Within PBEsol, tetragonal Cs2LiInCl6 (No. 123) is found to have a density of 3.558 g/cm³, a mean distance to the nearest neighbour of 2.692 Å, a lattice constant a of 5.145 Å, a lattice constant c of 10.58 Å and a mean distance from the Cl site to its 2 nearest neighbours of 2.597 Å.
LaSnAlTiO6 (F-43m) was studied in PBEsol, where its mean electron mass equals 1.09 electron masses.
Within PBE, monoclinic iron metagermanate (No. 15) (+1.5% isotropic strain within the (001) plane) is found to have a net moment of 0.80 μB per atom.
Within PBE, orthorhombic Li2PdO2 (No. 71) (under uniaxial strain of -2.25% in the [010] direction) is found to have a calculated band gap of 1.27 eV.